Relaxed structures from a DFT study of the reaction O-H* + SiH3(NiPr2) → O-SiH3* + HNiPr2 (first ligand exchange) on GaAs(110), with one OH on each top Ga and one H on each top As

They can include metastable forms and reference structures, such as a clean host or a free molecule. Learned potentials proposed many of the starting structures, and made any amorphous part.

A slab (As30C6Ga30H41NO12Si), relaxed in r2SCAN+rVV10 with the first 42 atoms held:
121
Lattice="11.9803 0 0 0 11.2952 0 0 0 30" pbc="T T F"
H 0.693 4.458 6.005
H 4.683 4.457 6.003
H 8.671 4.458 6
H 0.688 10.106 6.002
H 4.677 10.106 6
H 8.676 10.107 6.001
O 3.862 4.509 6.504
O 7.853 4.507 6.505
O 11.853 4.505 6.507
O 3.858 10.156 6.505
O 7.857 10.155 6.505
O 11.848 10.156 6.504
H 2.028 2.266 6.864
H 6.022 2.264 6.863
H 10.014 2.266 6.864
H 2.027 7.912 6.863
H 6.022 7.912 6.863
H 10.016 7.911 6.863
Ga 0.007 5.607 7.942
Ga 4 5.609 7.94
Ga 7.993 5.608 7.941
Ga 0.006 11.257 7.94
Ga 3.999 11.257 7.94
Ga 7.994 11.256 7.94
As 2.003 1.36 8.065
As 5.997 1.359 8.065
As 9.991 1.36 8.066
As 2.004 7.007 8.065
As 5.997 7.007 8.065
As 9.991 7.006 8.065
Ga 1.995 2.848 10.015
Ga 5.989 2.847 10.014
Ga 9.982 2.848 10.015
As 0 4.254 9.992
As 3.993 4.253 9.988
As 7.986 4.253 9.988
Ga 1.995 8.495 10.015
Ga 5.989 8.495 10.014
Ga 9.983 8.493 10.014
As -0.001 9.901 9.988
As 3.993 9.901 9.988
As 7.987 9.9 9.988
Ga 3.989 0.007 11.987
Ga 7.992 0.001 11.994
As 1.994 1.42 11.994
As 5.991 1.411 11.991
As 9.987 1.415 11.991
Ga 3.995 5.643 11.999
Ga 7.98 5.645 11.997
Ga 11.979 5.658 11.989
As 1.999 7.063 11.994
As 5.988 7.064 11.985
As 9.978 7.062 11.996
Ga 0.002 11.29 12
Ga 5.993 8.513 13.944
Ga 5.981 2.812 13.989
Ga 1.991 2.862 13.966
Ga 9.978 2.863 13.955
As 7.97 4.244 14.003
As 4.002 4.251 14.014
As 11.977 4.263 13.987
Ga 2.005 8.486 13.979
Ga 9.989 8.483 13.984
As 0.004 9.894 14.012
As 3.988 9.906 13.984
As 7.998 9.9 13.999
As 5.972 1.3 15.94
As 1.981 1.384 15.913
As 9.974 1.388 15.9
As 2.008 6.992 15.93
As 6.005 7.048 15.888
As 9.985 6.982 15.935
Ga 0.011 5.593 16.047
Ga 7.965 5.61 16.045
Ga 11.963 11.283 16.045
Ga 4.031 5.628 16.056
Ga 3.939 11.214 16.053
Ga 8.01 11.248 16.054
H 5.989 2.246 17.108
H 1.946 2.297 17.109
H 9.958 2.284 17.109
H 2.022 7.908 17.124
H 9.995 7.889 17.137
H 6.038 7.975 17.07
O 3.653 9.958 17.318
O 0.162 4.484 17.476
O 7.964 4.537 17.509
O 4.269 4.551 17.505
O 8.064 10.177 17.521
O 11.765 10.238 17.516
H 7.084 4.495 17.9
H 0.633 10.008 17.909
H 8.963 10.128 17.869
H 3.457 4.428 18.008
H 11.335 4.441 17.999
H 3.922 10.145 18.24
H 4.191 8.015 18.576
H 5.797 11.246 18.591
H 3.58 1.108 18.901
H 4.948 2.212 19.085
H 6.299 9.194 19.239
H 5.345 6.931 19.368
C 4.452 1.342 19.517
C 4.698 7.799 19.516
C 5.419 0.166 19.601
C 5.524 8.994 19.989
N 4.706 10.237 20.039
H 7.069 1.467 20.074
H 3.948 7.52 20.259
H 7.404 11.067 20.398
C 6.632 0.538 20.45
H 4.097 1.637 20.508
H 2.218 11.001 20.595
H 6.869 7.79 21.183
Si 3.42 10.377 21.202
C 6.204 8.647 21.316
H 6.349 0.691 21.495
H 3.06 9.016 21.656
H 6.789 9.475 21.712
H 5.458 8.367 22.065
H 3.779 11.181 22.404

A slab (As30C6Ga30H41NO12Si), relaxed in r2SCAN+rVV10 with the first 42 atoms held:
121
Lattice="11.9803 0 0 0 11.2952 0 0 0 30" pbc="T T F"
H 0.693 4.458 6.005
H 4.683 4.457 6.003
H 8.671 4.458 6
H 0.688 10.106 6.002
H 4.677 10.106 6
H 8.676 10.107 6.001
O 3.862 4.509 6.504
O 7.853 4.507 6.505
O 11.853 4.505 6.507
O 3.858 10.156 6.505
O 7.857 10.155 6.505
O 11.848 10.156 6.504
H 2.028 2.266 6.864
H 6.022 2.264 6.863
H 10.014 2.266 6.864
H 2.027 7.912 6.863
H 6.022 7.912 6.863
H 10.016 7.911 6.863
Ga 0.007 5.607 7.942
Ga 4 5.609 7.94
Ga 7.993 5.608 7.941
Ga 0.006 11.257 7.94
Ga 3.999 11.257 7.94
Ga 7.994 11.256 7.94
As 2.003 1.36 8.065
As 5.997 1.359 8.065
As 9.991 1.36 8.066
As 2.004 7.007 8.065
As 5.997 7.007 8.065
As 9.991 7.006 8.065
Ga 1.995 2.848 10.015
Ga 5.989 2.847 10.014
Ga 9.982 2.848 10.015
As 0 4.254 9.992
As 3.993 4.253 9.988
As 7.986 4.253 9.988
Ga 1.995 8.495 10.015
Ga 5.989 8.495 10.014
Ga 9.983 8.493 10.014
As -0.001 9.901 9.988
As 3.993 9.901 9.988
As 7.987 9.9 9.988
Ga 3.99 0.012 11.978
Ga 11.979 0.001 11.997
As 1.993 1.422 11.997
As 5.992 1.415 11.993
As 9.983 1.417 11.992
Ga 3.996 5.639 12.002
Ga 7.981 5.646 11.997
Ga 0 5.655 11.991
As 1.999 7.06 11.991
As 5.989 7.061 11.987
As 9.98 7.063 11.998
Ga 7.989 11.294 11.997
Ga 5.99 2.812 13.995
Ga 1.996 2.85 13.981
Ga 9.983 2.872 13.952
As 4.003 4.244 14.018
As 0.005 4.263 13.995
As 7.972 4.25 14.006
Ga 1.996 8.497 13.963
Ga 5.989 8.502 13.953
Ga 9.981 8.487 13.984
As 3.99 9.899 13.96
As 7.99 9.902 14.006
As 11.978 9.9 14.007
As 5.984 1.302 15.947
As 2.001 1.355 15.927
As 9.981 1.4 15.895
As 2.001 7.013 15.914
As 5.988 7.037 15.907
As 9.982 6.989 15.935
Ga 7.961 5.619 16.049
Ga 3.969 11.191 16.026
Ga 11.955 11.285 16.042
Ga 0.01 5.607 16.051
Ga 4.002 5.627 16.055
Ga 8.02 11.249 16.067
H 6.001 2.239 17.124
H 2.038 2.257 17.131
H 10.023 2.296 17.104
H 2.043 7.927 17.11
H 9.996 7.897 17.135
H 6.012 7.966 17.088
O 3.79 9.909 17.282
O 11.91 4.519 17.501
O 3.859 4.57 17.523
O 7.739 4.566 17.514
O 8.117 10.161 17.516
O 11.684 10.255 17.517
H 9.024 10.129 17.845
H 0.794 4.407 17.911
H 0.525 9.891 17.865
H 4.71 4.438 17.956
H 8.57 4.373 17.961
H 4.061 10.178 18.19
H 4.311 7.906 18.862
H 2.184 0.034 19.076
H 4.317 1.584 19.065
H 6.203 9.523 19.11
H 6.515 0.64 19.407
H 5.762 7.206 19.584
C 4.954 7.922 19.743
Si 5.14 0.718 19.951
C 5.559 9.302 19.97
N 4.527 10.385 19.964
H 2.852 9.163 20.105
C 2.201 11.181 20.158
H 1.2 10.892 20.479
H 2.428 0.847 20.631
H 4.378 7.576 20.604
C 3.202 10.1 20.553
H 7.271 8.589 21.07
C 6.46 9.308 21.205
H 5.176 1.377 21.288
H 6.917 10.289 21.358
H 5.919 9.04 22.113
C 3.22 9.924 22.071
H 3.814 9.063 22.373
H 2.204 9.776 22.444
H 3.634 10.812 22.556

A slab (As30C6Ga30H41NO12Si), relaxed in r2SCAN+rVV10 with the first 42 atoms held:
121
Lattice="11.9803 0 0 0 11.2952 0 0 0 30" pbc="T T F"
H 0.693 4.458 6.005
H 4.683 4.457 6.003
H 8.671 4.458 6
H 0.688 10.106 6.002
H 4.677 10.106 6
H 8.676 10.107 6.001
O 3.862 4.509 6.504
O 7.853 4.507 6.505
O 11.853 4.505 6.507
O 3.858 10.156 6.505
O 7.857 10.155 6.505
O 11.848 10.156 6.504
H 2.028 2.266 6.864
H 6.022 2.264 6.863
H 10.014 2.266 6.864
H 2.027 7.912 6.863
H 6.022 7.912 6.863
H 10.016 7.911 6.863
Ga 0.007 5.607 7.942
Ga 4 5.609 7.94
Ga 7.993 5.608 7.941
Ga 0.006 11.257 7.94
Ga 3.999 11.257 7.94
Ga 7.994 11.256 7.94
As 2.003 1.36 8.065
As 5.997 1.359 8.065
As 9.991 1.36 8.066
As 2.004 7.007 8.065
As 5.997 7.007 8.065
As 9.991 7.006 8.065
Ga 1.995 2.848 10.015
Ga 5.989 2.847 10.014
Ga 9.982 2.848 10.015
As 0 4.254 9.992
As 3.993 4.253 9.988
As 7.986 4.253 9.988
Ga 1.995 8.495 10.015
Ga 5.989 8.495 10.014
Ga 9.983 8.493 10.014
As -0.001 9.901 9.988
As 3.993 9.901 9.988
As 7.987 9.9 9.988
Ga 3.994 0.011 11.979
Ga 11.976 0.006 11.991
As 1.995 1.418 11.996
As 5.991 1.42 12.002
As 9.979 1.419 11.987
Ga 3.998 5.631 12.01
Ga 0.008 5.658 11.988
Ga 7.976 5.651 11.99
As 2.006 7.061 11.99
As 5.985 7.064 11.993
As 9.981 7.059 11.994
Ga 7.983 11.294 11.996
Ga 9.987 2.898 13.927
Ga 1.997 2.831 13.99
Ga 5.997 2.813 14.015
As 4 4.237 14.034
As 0.018 4.266 13.99
As 7.97 4.259 13.995
Ga 1.996 8.502 13.959
Ga 5.987 8.495 13.971
Ga 9.971 8.481 13.979
As 3.993 9.9 13.962
As 7.986 9.902 14.006
As 11.969 9.893 13.989
As 2.003 1.322 15.94
As 10.001 1.435 15.857
As 1.987 7.036 15.912
As 5.985 7.019 15.929
As 9.98 6.986 15.931
As 6.012 1.294 15.973
Ga 0.011 5.614 16.043
Ga 7.968 5.609 16.047
Ga 3.998 11.184 16.033
Ga 11.941 11.265 16.014
Ga 3.974 5.638 16.065
Ga 8.07 11.254 16.063
H 2.015 2.248 17.127
H 10.044 2.317 17.076
H 6.008 7.941 17.118
H 9.994 7.892 17.131
H 1.995 7.959 17.098
H 6.014 2.216 17.165
O 3.929 9.854 17.248
O 11.594 10.136 17.41
O 7.795 4.52 17.492
O 11.948 4.531 17.501
O 3.784 4.59 17.54
O 8.324 10.169 17.49
H 9.272 10.133 17.687
H 0.844 4.445 17.893
H 4.629 4.417 17.97
H 8.629 4.391 17.954
H 3.968 10.103 18.192
H 0.184 10.299 18.167
H 4.019 7.941 18.697
H 1.638 0.037 19.047
H 6.134 9.824 19.013
H 5.945 0.25 19.35
H 3.6 1.419 19.375
H 3.062 6.855 19.712
C 3.7 7.742 19.72
H 2.03 9.054 19.677
C 6.103 10.565 19.811
Si 2.751 0.359 19.977
N 3.677 10.205 20.153
H 4.581 7.5 20.32
C 2.931 8.93 20.293
H 7.084 10.581 20.287
C 5.005 10.261 20.821
H 2.139 0.914 21.218
H 5.188 9.264 21.228
H 4.913 0.979 21.643
C 2.487 8.663 21.73
H 1.886 7.753 21.783
C 5.036 11.243 21.989
H 1.891 9.49 22.121
H 3.351 8.527 22.385
H 5.999 11.19 22.501
H 4.248 11.029 22.713

A slab (As30C6Ga30H41NO12Si), relaxed in r2SCAN+rVV10 with the first 42 atoms held:
121
Lattice="11.9803 0 0 0 11.2952 0 0 0 30" pbc="T T F"
H 0.693 4.458 6.005
H 4.682 4.457 6.003
H 8.671 4.458 6
H 0.688 10.106 6.002
H 4.677 10.106 6
H 8.676 10.107 6.001
O 3.862 4.509 6.504
O 7.853 4.507 6.505
O 11.853 4.505 6.507
O 3.858 10.156 6.504
O 7.857 10.155 6.505
O 11.848 10.156 6.504
H 2.028 2.266 6.864
H 6.022 2.264 6.863
H 10.014 2.266 6.864
H 2.027 7.912 6.863
H 6.022 7.912 6.863
H 10.016 7.911 6.863
Ga 0.007 5.608 7.942
Ga 4 5.609 7.94
Ga 7.993 5.608 7.94
Ga 0.006 11.257 7.94
Ga 3.999 11.257 7.94
Ga 7.994 11.256 7.94
As 2.003 1.36 8.065
As 5.998 1.359 8.064
As 9.991 1.36 8.066
As 2.004 7.007 8.065
As 5.997 7.007 8.065
As 9.991 7.006 8.065
Ga 1.995 2.848 10.015
Ga 5.989 2.847 10.014
Ga 9.982 2.848 10.015
As 0 4.254 9.992
As 3.993 4.253 9.988
As 7.986 4.253 9.988
Ga 1.995 8.494 10.015
Ga 5.989 8.495 10.014
Ga 9.983 8.494 10.014
As -0.001 9.901 9.988
As 3.993 9.901 9.988
As 7.987 9.9 9.988
Ga 0 -0.001 11.996
Ga 3.992 0.004 11.99
As 1.995 1.417 11.991
As 5.991 1.412 11.993
As 9.983 1.415 11.989
Ga 3.998 5.641 12.001
Ga 7.978 5.649 11.993
Ga 0.001 5.662 11.987
As 2.002 7.063 11.993
As 5.987 7.067 11.991
As 9.979 7.064 11.995
Ga 7.986 11.292 11.998
Ga 9.986 2.877 13.941
Ga 5.993 2.808 13.995
Ga 1.991 2.853 13.964
As 4.003 4.238 14.01
As 7.972 4.249 13.995
As 0.004 4.27 13.987
Ga 1.997 8.494 13.971
Ga 5.99 8.497 13.97
Ga 9.982 8.492 13.976
As 0 9.901 14.007
As 3.992 9.9 13.989
As 7.99 9.901 14.011
As 1.989 1.374 15.911
As 9.985 1.414 15.884
As 1.998 7.002 15.917
As 5.988 7.012 15.915
As 9.978 6.997 15.924
Ga 11.953 -0.001 16.037
As 5.991 1.301 15.951
Ga 7.974 5.606 16.042
Ga 11.978 5.608 16.047
Ga 3.955 11.216 16.05
Ga 3.995 5.607 16.053
Ga 8.034 11.258 16.066
H 6.036 2.24 17.125
H 2.007 2.296 17.1
H 10.024 2.311 17.092
H 2.047 7.916 17.112
H 6.01 7.926 17.108
H 9.991 7.901 17.127
O 3.732 9.969 17.338
O 3.854 4.542 17.518
O 7.804 4.519 17.487
O 11.85 4.526 17.498
O 8.167 10.214 17.543
O 11.675 10.266 17.513
H 9.09 10.164 17.822
H 0.716 4.413 17.942
H 4.708 4.401 17.942
H 0.508 9.883 17.857
H 8.633 4.413 17.966
H 3.786 10.307 18.255
H 4.318 1.65 18.646
H 5.168 8.761 18.961
H 5.916 11.168 19.303
H 2.371 8.856 19.426
H 6.841 9.019 19.458
H 2.126 1.265 19.618
C 5.802 9.102 19.779
Si 3.589 1.209 19.86
H 1.372 10.23 19.939
C 5.507 10.561 20.122
N 4.05 10.855 20.139
C 2.032 9.432 20.289
H 5.658 8.441 20.637
H 1.446 8.777 20.938
H 3.908 2.171 20.953
C 3.223 10.018 21.043
H 7.293 10.788 21.317
H 3.857 9.188 21.362
C 6.219 10.962 21.412
H 6.064 0.722 21.648
H 2.067 0.27 22.044
H 5.858 10.365 22.253
C 2.763 10.76 22.297
H 3.607 11.196 22.834
H 2.239 10.08 22.971

A slab (As30Ga30H26O12Si), relaxed in r2SCAN+rVV10 with the first 42 atoms held:
99
Lattice="11.9803 0 0 0 11.2952 0 0 0 30" pbc="T T F"
H 0.693 4.458 6.005
H 4.683 4.457 6.003
H 8.671 4.458 6
H 0.688 10.106 6.002
H 4.677 10.106 6
H 8.676 10.107 6.001
O 3.862 4.509 6.504
O 7.853 4.507 6.505
O 11.853 4.505 6.507
O 3.858 10.156 6.505
O 7.857 10.155 6.505
O 11.848 10.156 6.504
H 2.028 2.266 6.864
H 6.022 2.264 6.863
H 10.014 2.266 6.864
H 2.027 7.912 6.863
H 6.022 7.912 6.863
H 10.016 7.911 6.863
Ga 0.007 5.607 7.942
Ga 4 5.609 7.94
Ga 7.993 5.608 7.941
Ga 0.006 11.257 7.94
Ga 3.999 11.257 7.94
Ga 7.994 11.256 7.94
As 2.003 1.36 8.065
As 5.997 1.359 8.065
As 9.991 1.36 8.066
As 2.004 7.007 8.065
As 5.997 7.007 8.065
As 9.991 7.006 8.065
Ga 1.995 2.848 10.015
Ga 5.989 2.847 10.014
Ga 9.982 2.848 10.015
As 0 4.254 9.992
As 3.993 4.253 9.988
As 7.986 4.253 9.988
Ga 1.995 8.495 10.015
Ga 5.989 8.495 10.014
Ga 9.983 8.493 10.014
As -0.001 9.901 9.988
As 3.993 9.901 9.988
As 7.987 9.9 9.988
Ga 3.995 0.009 11.982
Ga 11.977 0.003 11.994
As 1.996 1.417 11.998
As 5.992 1.419 11.998
As 9.981 1.417 11.99
Ga 3.995 5.639 12.002
Ga 0.003 5.655 11.99
Ga 7.981 5.652 11.989
As 2.001 7.063 11.993
As 5.987 7.063 11.993
As 9.982 7.063 11.995
Ga 7.985 11.294 11.994
Ga 9.981 2.876 13.946
Ga 1.995 2.839 13.985
Ga 5.997 2.83 13.996
As 3.998 4.243 14.016
As 0.007 4.258 13.988
As 7.977 4.263 13.994
Ga 1.988 8.496 13.969
Ga 5.998 8.49 13.975
Ga 9.977 8.487 13.98
As 3.995 9.886 13.966
As 7.988 9.904 14.003
As 11.973 9.9 13.999
As 1.996 1.34 15.942
As 6.017 1.326 15.948
As 9.994 1.41 15.888
As 2.001 7.009 15.915
As 5.999 7.019 15.934
As 9.993 6.996 15.931
Ga 0.012 5.6 16.04
Ga 7.989 5.608 16.049
Ga 4.005 11.243 15.982
Ga 11.949 11.262 16.04
Ga 4.003 5.617 16.056
Ga 8.044 11.251 16.065
H 5.994 2.234 17.147
H 2.04 2.252 17.139
H 10.025 2.303 17.098
H 1.987 7.911 17.119
H 6.012 7.936 17.126
H 10.016 7.902 17.13
O 3.98 10.043 17.346
O 11.676 10.137 17.442
O 3.849 4.512 17.488
O 7.833 4.478 17.46
O 11.913 4.485 17.468
O 8.152 10.141 17.487
H 9.055 10.126 17.829
H 0.751 4.491 17.976
H 4.654 4.48 18.014
H 8.619 4.467 18.016
H 0.37 10.211 18.126
Si 3.573 10.112 18.913
H 2.131 10.487 19.077
H 3.758 8.772 19.525
H 4.363 11.12 19.668

A slab (As30Ga30H26O12Si), relaxed in r2SCAN+rVV10 with the first 42 atoms held:
99
Lattice="11.9803 0 0 0 11.2952 0 0 0 30" pbc="T T F"
H 0.693 4.458 6.005
H 4.683 4.457 6.003
H 8.671 4.458 6
H 0.688 10.106 6.002
H 4.677 10.106 6
H 8.676 10.107 6.001
O 3.862 4.509 6.504
O 7.853 4.507 6.505
O 11.853 4.505 6.507
O 3.858 10.156 6.505
O 7.857 10.155 6.505
O 11.848 10.156 6.504
H 2.028 2.266 6.864
H 6.022 2.264 6.863
H 10.014 2.266 6.864
H 2.027 7.912 6.863
H 6.022 7.912 6.863
H 10.016 7.911 6.863
Ga 0.007 5.607 7.942
Ga 4 5.609 7.94
Ga 7.993 5.608 7.941
Ga 0.006 11.257 7.94
Ga 3.999 11.257 7.94
Ga 7.994 11.256 7.94
As 2.003 1.36 8.065
As 5.997 1.359 8.065
As 9.991 1.36 8.066
As 2.004 7.007 8.065
As 5.997 7.007 8.065
As 9.991 7.006 8.065
Ga 1.995 2.848 10.015
Ga 5.989 2.847 10.014
Ga 9.982 2.848 10.015
As 0 4.254 9.992
As 3.993 4.253 9.988
As 7.986 4.253 9.988
Ga 1.995 8.495 10.015
Ga 5.989 8.495 10.014
Ga 9.983 8.493 10.014
As -0.001 9.901 9.988
As 3.993 9.901 9.988
As 7.987 9.9 9.988
Ga 3.994 0.008 11.983
Ga 7.986 0 11.993
Ga 11.977 0.003 11.994
As 1.995 1.417 11.997
As 5.992 1.419 11.997
As 9.981 1.418 11.991
Ga 3.995 5.641 12
Ga 0.001 5.655 11.99
Ga 7.983 5.651 11.991
As 2 7.062 11.992
As 5.988 7.063 11.992
As 9.982 7.064 11.995
Ga 1.995 2.847 13.98
Ga 5.996 2.833 13.992
Ga 9.981 2.869 13.954
As 3.999 4.247 14.013
As 0.004 4.258 13.989
As 7.979 4.262 13.997
Ga 1.987 8.49 13.973
Ga 5.998 8.49 13.973
Ga 9.976 8.487 13.981
As 3.993 9.883 13.967
As 7.988 9.905 14.001
As 11.974 9.898 13.998
As 1.998 1.35 15.932
As 6.013 1.331 15.941
As 9.997 1.397 15.896
As 2 7.005 15.921
As 5.997 7.023 15.932
As 9.992 6.997 15.932
Ga 0.009 5.598 16.042
Ga 4.001 11.246 15.979
Ga 11.964 11.256 16.039
Ga 4.006 5.617 16.057
Ga 7.986 5.612 16.05
Ga 8.035 11.251 16.061
H 5.995 2.239 17.141
H 2.045 2.256 17.133
H 10.025 2.295 17.103
H 1.988 7.914 17.12
H 6.01 7.942 17.123
H 10.015 7.905 17.13
O 3.957 10.069 17.363
O 11.75 10.115 17.437
O 3.868 4.515 17.491
O 7.82 4.486 17.464
O 11.893 4.476 17.465
O 8.094 10.13 17.479
H 8.975 10.122 17.872
H 0.73 4.463 17.974
H 4.686 4.47 17.997
H 8.61 4.46 18.013
H 0.416 10.251 18.139
Si 3.63 10.266 18.94
H 2.181 10.586 19.15
H 4.4 0.09 19.545
H 3.923 9.006 19.667

A slab (As30Ga30H26O12Si), relaxed in r2SCAN+rVV10 with the first 42 atoms held:
99
Lattice="11.9803 0 0 0 11.2952 0 0 0 30" pbc="T T F"
H 0.693 4.458 6.005
H 4.683 4.457 6.003
H 8.671 4.458 6
H 0.688 10.106 6.002
H 4.677 10.106 6
H 8.676 10.107 6.001
O 3.862 4.509 6.504
O 7.853 4.507 6.505
O 11.853 4.505 6.507
O 3.858 10.156 6.505
O 7.857 10.155 6.505
O 11.848 10.156 6.504
H 2.028 2.266 6.864
H 6.022 2.264 6.863
H 10.014 2.266 6.864
H 2.027 7.912 6.863
H 6.022 7.912 6.863
H 10.016 7.911 6.863
Ga 0.007 5.607 7.942
Ga 4 5.609 7.94
Ga 7.993 5.608 7.941
Ga 0.006 11.257 7.94
Ga 3.999 11.257 7.94
Ga 7.994 11.256 7.94
As 2.003 1.36 8.065
As 5.997 1.359 8.065
As 9.991 1.36 8.066
As 2.004 7.007 8.065
As 5.997 7.007 8.065
As 9.991 7.006 8.065
Ga 1.995 2.848 10.015
Ga 5.989 2.847 10.014
Ga 9.982 2.848 10.015
As 0 4.254 9.992
As 3.993 4.253 9.988
As 7.986 4.253 9.988
Ga 1.995 8.495 10.015
Ga 5.989 8.495 10.014
Ga 9.983 8.493 10.014
As -0.001 9.901 9.988
As 3.993 9.901 9.988
As 7.987 9.9 9.988
Ga 3.994 0.01 11.982
Ga 7.986 0 11.993
Ga 11.977 0.003 11.994
As 1.995 1.417 11.998
As 5.992 1.419 11.998
As 9.981 1.418 11.991
Ga 3.994 5.641 12
Ga 0.001 5.653 11.991
Ga 7.983 5.651 11.99
As 1.999 7.062 11.992
As 5.988 7.063 11.992
As 9.982 7.064 11.995
Ga 1.995 2.845 13.982
Ga 5.995 2.835 13.991
Ga 9.98 2.867 13.956
As 3.997 4.247 14.012
As 0.003 4.257 13.992
As 7.979 4.261 13.997
Ga 1.986 8.493 13.971
Ga 5.998 8.489 13.973
Ga 9.976 8.487 13.98
As 3.994 9.884 13.964
As 7.988 9.904 14
As 11.973 9.9 13.999
As 1.999 1.347 15.935
As 6.012 1.333 15.94
As 9.995 1.395 15.899
As 2 7.009 15.919
As 5.998 7.021 15.933
As 9.992 6.998 15.932
Ga 0.01 5.602 16.044
Ga 7.987 5.61 16.049
Ga 4.004 11.243 15.977
Ga 11.964 11.256 16.042
Ga 4.004 5.618 16.054
Ga 8.032 11.249 16.06
H 5.991 2.235 17.143
H 2.048 2.254 17.135
H 10.021 2.295 17.105
H 1.99 7.915 17.12
H 6.01 7.94 17.124
H 10.014 7.907 17.13
O 3.974 10.054 17.35
O 11.748 10.119 17.442
O 3.856 4.519 17.49
O 7.83 4.476 17.457
O 11.903 4.486 17.472
O 8.078 10.126 17.476
H 8.953 10.121 17.882
H 0.745 4.477 17.973
H 4.674 4.465 17.995
H 8.607 4.479 18.026
H 0.431 10.236 18.132
Si 3.665 10.212 18.934
H 2.211 10.488 19.169
H 4.418 0.042 19.552
H 4.001 8.945 19.631

A slab (As30Ga30H26O12Si), relaxed in r2SCAN+rVV10 with the first 42 atoms held:
99
Lattice="11.9803 0 0 0 11.2952 0 0 0 30" pbc="T T F"
H 0.693 4.458 6.005
H 4.682 4.457 6.003
H 8.671 4.458 6
H 0.688 10.106 6.002
H 4.677 10.106 6
H 8.676 10.107 6.001
O 3.862 4.509 6.504
O 7.853 4.507 6.505
O 11.853 4.505 6.507
O 3.858 10.156 6.504
O 7.857 10.155 6.505
O 11.848 10.156 6.504
H 2.028 2.266 6.864
H 6.022 2.264 6.863
H 10.014 2.266 6.864
H 2.027 7.912 6.863
H 6.022 7.912 6.863
H 10.016 7.911 6.863
Ga 0.007 5.608 7.942
Ga 4 5.609 7.94
Ga 7.993 5.608 7.94
Ga 0.006 11.257 7.94
Ga 3.999 11.257 7.94
Ga 7.994 11.256 7.94
As 2.003 1.36 8.065
As 5.998 1.359 8.064
As 9.991 1.36 8.066
As 2.004 7.007 8.065
As 5.997 7.007 8.065
As 9.991 7.006 8.065
Ga 1.995 2.848 10.015
Ga 5.989 2.847 10.014
Ga 9.982 2.848 10.015
As 0 4.254 9.992
As 3.993 4.253 9.988
As 7.986 4.253 9.988
Ga 1.995 8.494 10.015
Ga 5.989 8.495 10.014
Ga 9.983 8.494 10.014
As -0.001 9.901 9.988
As 3.993 9.901 9.988
As 7.987 9.9 9.988
Ga 3.994 0.009 11.983
Ga 7.985 0 11.994
Ga 11.977 0.003 11.993
As 1.995 1.417 11.998
As 5.992 1.419 11.999
As 9.98 1.418 11.989
Ga 3.995 5.639 12.002
Ga 0.003 5.656 11.99
Ga 7.981 5.652 11.989
As 2.001 7.063 11.993
As 5.987 7.064 11.993
As 9.982 7.063 11.994
Ga 9.981 2.876 13.946
Ga 1.994 2.842 13.984
Ga 5.999 2.83 13.997
As 3.999 4.242 14.015
As 0.007 4.259 13.989
As 7.977 4.264 13.995
Ga 1.986 8.493 13.972
Ga 5.998 8.489 13.975
Ga 9.975 8.489 13.979
As 3.994 9.885 13.967
As 7.987 9.905 14.002
As 11.972 9.9 13.998
As 1.996 1.342 15.938
As 6.017 1.325 15.949
As 9.995 1.41 15.887
As 1.999 7.006 15.919
As 5.996 7.018 15.934
As 9.99 6.999 15.929
Ga 0.005 5.602 16.042
Ga 7.987 5.61 16.05
Ga 4.004 11.242 15.983
Ga 11.951 11.261 16.037
Ga 4.002 5.615 16.055
Ga 8.045 11.25 16.063
H 5.995 2.231 17.15
H 2.041 2.251 17.137
H 10.028 2.306 17.095
H 1.988 7.909 17.122
H 6.007 7.936 17.127
H 10.012 7.905 17.129
O 3.97 10.051 17.354
O 11.689 10.129 17.435
O 3.855 4.509 17.487
O 7.835 4.483 17.463
O 11.889 4.49 17.472
O 8.158 10.135 17.482
H 9.06 10.126 17.826
H 0.732 4.472 17.972
H 4.664 4.474 18.007
H 8.627 4.466 18.01
H 0.368 10.226 18.132
Si 3.572 10.159 18.922
H 2.126 10.518 19.088
H 3.782 8.841 19.573
H 4.352 11.2 19.642
